[LAK] Ni3Mg2P (space group R-3m, rhombohedral) (remark: not checked against measurements): Fermi surface area (both spin channels included) = 28.5 Å⁻², mean Fermi velocity vF = 5.30 ×10⁵ m/s, N(EF) = 0.517 states/(eV atom)
[DFT (r2SCAN)] MnP-type NiSi (space group Pnma), B migration by the vacancy mechanism, path: the lowest for long-range travel along one line, on Si's site, paired with a vacancy of Si (remark: a rival form or path lies close; not checked against measurements): lowest principal component of the activation elastic dipole tensor, transition state minus the orientation average of the ground state (positive if the crystal expands) = -0.4 eV, middle eigenvalue of ΔP = P_saddle − ⟨P_ground state⟩, with ⟨ ⟩ the average over orientations (positive for lattice expansion) = 4.0 eV, highest principal value of the activation elastic dipole tensor (saddle point minus orientation-averaged ground state, positive for expansion) = 5.6 eV
[DD-PBE0] one N atom replacing one O atom in a-InGaZnO4, at an O site originally bonded to Ga at 1.93 Å, Zn at 1.95 Å, Ga at 1.97 Å, Fermi level at the conduction band minimum, against ½N2 and ½O2 (remark: a learned potential made the glass; not checked against measurements, and a related check on crystals missed; a single hole may be bound too weakly; one site in one model): energy of formation for charge state 0 = 4.42 eV
[ωB97M-V/SMD//B3LYP-D4] OH⁻ attack on Ge(SiH3)2F–H (molecular model of SiGe) in water with rupture of the Ge–H bond, associative pathway, 3 additional explicit waters, etchant concentration 1 mol/L (remark: this method missed its lab check; the change with temperature is unreliable; ωB97M-V's barriers for Ge and SiGe are far above those from measured etch rates): activation free energy at 80 °C (largest rise from the reactants or any earlier minimum) = 104.5 kJ mol⁻¹, log10(k_Eyring/s⁻¹) per bond at 80 °C with 1 mol/L etchant = -2.6
[optB88-vdW//rev-vdW-DF2] loss of one H atom from adsorbed CHCHCCHCHO to the Ru(0001) surface, leaving CCHCCHCHO* and H* (remark: not checked against measurements): ΔE_rxn (species adsorbed separately) = -0.23 eV
[r2SCAN+rVV10] initially clean (100) surface of TiN after 2.8 N per nm² have each been replaced by 3 F, in-plane supercell area: 0.71 nm2 (remark: a rebuilt layer, which a real surface needn't reach): broken back-bond count per simulation cell = 3
[DFT (r2SCAN)] Cu (space group Fm-3m), cleavage through a sheet of Ir on Cu sites in the (111) plane, 4.52 Ir per nm² or 1 per 4 primitive cells of the plane, neutral cell, cut between atomic planes 2.06 Å apart, with Ir on the relaxed surface after cleaving: electron work function (of the face with Ir) = 5.09 eV
[optB88-vdW//r2SCAN+rVV10] m-ZrO2(-111) hydroxylated with 4.5 bridging OH nm⁻², reaction MoO2Cl2 → MoO2Cl* + Cl*, 1.33 nm² periodic slab model (remark: r2SCAN+rVV10 missed its lab check on barriers; includes a rearrangement of the surface; other bonds change too): ETS − EIS, with the adsorbed state as initial state (IS) = 0.50 eV
[DFT (LDA)] one-monolayer-thick SnS nanosheet adopting the SnS structure type, biaxial strain of +4%, optimized from a polar starting geometry (remark: not checked against measurements): valence band edge Ev relative to the vacuum above the top surface = -4.971 eV, conduction band minimum relative to the top vacuum level = -3.655 eV
[r2SCAN+rVV10] one In atom on free-standing pristine monolayer 1T-HfSe2, where it lands: QTAIM charge of In = 0.70 e, nearest-neighbour In–Se distance = 2.96 Å
[rev-vdW-DF2] NH adsorbed on Pt(111), periodic surface cell of 1.29 square nanometres (remark: the surface itself rearranges; at best metastable in rev-vdW-DF2; lies above a mixture of thinner and denser layers in rev-vdW-DF2): average formation energy per adsorbed species at 12.4 per square nanometre, relative to NH3 and H2 in the gas phase = 1.44 eV
[r2SCAN+rVV10] a-Al2O3 slab with 7.2 surface OH per nm², reaction O-H* + MoO2Br2 → O-MoO2Br* + HBr at a full inhibitor layer of acetylacetone (enol) (bound by Hacac + OH* → C5H7O2* + H2O; 3.6 per nm²), less one molecule per cell,, 1.11 nm² periodic slab model (remark: not checked against measurements; an unconfirmed saddle; one patch of a glass that a learned potential made; the slab has a lower form): apparent barrier (transition state vs. separated reactants) = -0.66 eV, ETS − EIS, with the adsorbed state as initial state (IS) = 0.44 eV, shift of the transition-state energy by the inhibitor, inhibited less uninhibited surface, each at its best site = 0.36 eV
[optB86b-vdW on r2SCAN geometries] CoSi2 (space group Fm-3m), Ag migration by the vacancy mechanism, on Si's site, paired with a vacancy of Si (remark: not checked against measurements; a structure wasn't relaxed in its final electronic state; the host rearranges differently round the pair and the lone vacancy): solute–vacancy binding energy (positive = attractive) = 0.75 eV
[a mean-field microkinetic model on r2SCAN+rVV10//rev-vdW-DF2 (worse than guessing on published processes)] thermally activated (plasma-free) ALD of NiSi2 on NiSi2(111) with Si termination, half-cycles in the order NiCl2, SiH3CH3, doses: 10 Pa for 2 s then 100 Pa for 10 s, with 5 s purges (remark: this model missed its lab check; growth from the precursor alone may be false; some by-products' volatility is assumed; saturation is unsure, as dense layers rebuild the surface; self-limited growth, off the film's composition; the amount may depend on the film's assumed reach): net Ni growth per cycle at 300 °C = 4.9 atoms/nm², net Si growth per cycle at 300 °C = 2.9 atoms/nm²
[DFT (r2SCAN)] w-AlN with 2.08% of the anion sites occupied by C and 2.08% by O, Al48CN46O cell at its equilibrium lattice parameters (remark: the same calculation in r2SCAN+rVV10 missed its lab check): kt² = 5.3 %
[r2SCAN+rVV10] H-terminated Si(111) with one H per top-layer Si atom, etch step (*Si)SiH2F + HF(g) → *SiH + SiH2F2(g) (HF breaking the last Si-Si back bond), in-plane supercell area: 1.15 nm2: new silicon–hydrogen bond length in the product = 1.50 Å
[rev-vdW-DF2] CH3CH(CH3)O adsorbed on C49 TiSi2(021) with Si termination (a < c < b setting) (remark: this method missed its lab check): ΔE_form with CH4, H2O and H2 gases as the energy reference = 0.44 eV
[RPBE-D3//r2SCAN+rVV10] Hf(NMe2)4 adsorbed on bare anatase TiO2(101), coverage 0.52 per nm², intact (remark: not checked against measurements; partly dissociated, with a bond stretched by over 18%): Ead (negative values indicate attraction to the surface) = -2.78 eV
[ωB97M-V//ωB97X-D3(BJ)] Cl loss from FeCl2⁺ to give FeCl⁺ in the gas phase (remark: not checked against measurements): D(0 K) = 2.26 eV
[DFT (r2SCAN)] amorphous In-Ga-Zn oxide (In:Ga:Zn = 1:1:2), O atom (neighbours Zn at 1.95 Å (which has 4 O), Zn at 1.99 Å (5 O), Zn at 2.06 Å (5 O), In at 2.16 Å (6 O)), defect-free, quenched sample 6 (remark: not checked against measurements; a learned potential made the glass): initial-state oxygen 1s core-electron binding energy minus its mean value in the film without defects = -0.37 eV
[BEEF-vdW on rev-vdW-DF2 geometries] adsorbate-free Ag(111) surface, ordered monolayer of the phosphonic acid C8H19O3P (R-PO(OH)2 → RPO3H* + ½ H2, R = octyl), surface density 4.63 molecules per nm², 1 in each cell (remark: not checked against measurements): monolayer formation energy per molecule from the uncoated substrate and the vapor (negative values favorable) = -1.07 eV, WF of the uncoated surface = 4.65 eV
[DFT (r2SCAN)] a Ga vacancy with added H near the interface of amorphous HfO2 on amorphous InGa3Zn2O8, 3.0 Å into the amorphous InGa3Zn2O8 from interface 1 (remark: one site in one model; the defect moves or rebonds away from this site; includes a wider rearrangement of the stack; the passivant doesn't stay bonded at the defect; its depth differs with its charge; not checked against measurements): H binding energy at fixed charge state q = +1 (free-atom reference, positive = bound) = 5.32 eV, energy required to remove the H atom to a free atom, with the Fermi level at the VBM of amorphous InGa3Zn2O8 = 4.94 eV
[RPBE//rev-vdW-DF2] the reaction AlH3I* → AlH2I* + H* on Al-terminated γ-TiAl(110) (remark: a bond is so stretched that an adsorbate may be little more than its pieces): activation energy (Ea) relative to the adsorbed reactant state = 0.20 eV
[DFT (LDA)] HfO2:Er (Pca2₁, 12.5% cation-site substitution, 3.12% of O sites vacant for charge balance), σ = 0, single SQS configuration, Hf28Er4O62 (remark: not checked against measurements): K_VRH = 225 GPa, shear modulus (Voigt–Reuss–Hill average) = 94 GPa
[HSE06-D3(BJ)//r2SCAN+rVV10] α-cristobalite SiO2 cut along the (101) plane and hydroxylated to 4.9 Q³ Si–OH groups per nm², etch step (*O)3Si(CF3) + HF(g) → (*O)2SiF(CF3) + *OH (HF breaking the Si-O back bond), lateral cell size: 1.63 nm² (remark: not checked against measurements): adsorption energy E_ads before reaction (negative = exothermic) = -0.48 eV, ΔE_rxn from isolated reactants to product = -0.26 eV, reaction energy at the most favourable site found (product relative to separated reactants) = -0.32 eV
[DFT (r2SCAN)] HfO2, tetragonal, S.G. P42/nmc, cation sites 3.12% Y and 3.12% Nb, σ = 0, single SQS configuration, Hf30YNbO64 (remark: not checked against measurements): shortest pseudocubic lattice parameter = 5.065 Å, pseudocubic lattice parameter bpc, with apc ≤ bpc ≤ cpc = 5.070 Å, longest pseudocubic lattice parameter = 5.212 Å
[r2SCAN+rVV10] EtOH adsorbed on bare GaN(10-10), adsorbed as the whole molecule, 1.01 per square nanometre (remark: not checked against measurements; at best metastable, as a reacted form is lower in r2SCAN+rVV10): Ead (negative values indicate attraction to the surface) = -1.77 eV
[r2SCAN+rVV10//rev-vdW-DF2] layer of Cl adatoms on the (111) surface of Ni, periodic surface cell of 0.85 square nanometres (remark: not checked against measurements): adsorbate formation energy averaged over the layer, 9.4 nm⁻², with the chemical potential set by Cl2(g) = -2.27 eV, adsorbate formation energy averaged over the layer, 13.0 nm⁻², with the chemical potential set by Cl2(g) = -1.43 eV
[r2SCAN+rVV10] Si0.5Ge0.5(100)-(2×1), with one H on each dimer atom, gain peak (mostly the Ge-H stretch of GeH bonded to two Ge and Si) in the infrared difference spectrum (after less before, reacting groups only, field normal to the surface, 20 cm-1 line width) of the step Si-H* + Hf(NMe2)4 → Si-Hf(NMe2)3* + HNMe2, 1.2 nm² cell (remark: not checked against measurements; this method's intensities are noisy on Si and Ge, and weak ones by twofold or more; one random arrangement of the alloy; the product may have lower forms): IR intensity increase ΔI per cell, as one line of the same peak height = 20 km/mol
[rev-vdW-DF2] reaction Mo((CH3)3CN)* → Mo* + (CH3)3CN* on Mo/N-terminated β-Mo2N(001) (remark: this method missed its lab check; the program warned about an electronic state; the barrier may be too low, as DFT didn't follow the whole path): activation energy (Ea) relative to the adsorbed reactant state = 1.04 eV
[r2SCAN + transition-state theory with r2SCAN vibrations] CaAl4 (space group I4/mmm, tetragonal), at stoichiometry (remark: this method missed its lab check on diffusion in compounds; a lower path may exist): diffusion activation energy Q of Ca in the c direction at 300 °C (net atomic transport, not tracer) = 4.49 eV, log10 of the mass-transport (non-tracer) diffusion coefficient of Ca along the c axis in cm²/s at 100 °C = -58.9, log10 of the mass-transport (non-tracer) diffusion coefficient of Ca along the c axis in cm²/s at 300 °C = -37.9, log10 of the mass-transport (non-tracer) diffusion coefficient of Ca along the c axis in cm²/s at 400 °C = -32.0, Arrhenius pre-exponential term for net Ca transport diffusivity along [001], not tracer diffusivity = 40 cm²/s, c-axis diffusion activation volume of Ca for net transport, not tracer diffusion = 1.97 atomic volumes
[r2SCAN-D4//ωB97X-D3(BJ)] the gas-phase oxidative addition MoI4 + NH3 → MoH(NH2)I4 (remark: the same calculation in ωB97M-V missed its lab check on transition metals' reaction enthalpies): heat of reaction ΔH at 298 K = 74.1 kJ mol⁻¹